Calculated properties

| crystal | system | method | remark | mean harmonic wavenumber weighted by IR intensity [cm⁻¹] |
|---|---|---|---|---|
| (101)-oriented alpha-cristobalite SiO2 with 4.9 Q3 Si-OH surface sites per nm² | band of the O-H stretch of weakly hydrogen-bonded OH bonded to Si (the higher in wavenumber of 2 such; 2 modes per cell) at the reacting site before the step O-H* + SiMe3(NMe2) → O-SiMe3* + HNMe2, 1.6 nm² supercell | PBEsol | such values missed their lab check in r2SCAN+rVV10 | 3589 |